Task: estimate the HSE06 ΔSCF on r2SCAN geometries result for Zn on Ga's site in InGaZnO4 (space group P2/m) (Ga and Zn ordered in rows, charge -1, atom: Ga with 5 O at 1.86 to 2.02 Å, 3.1 Å from the defect) (remark: such values missed their lab check, which had only other elements).
Answer: core-level Ga 2p binding-energy shift (relative to the perfect crystal) -0.61 eV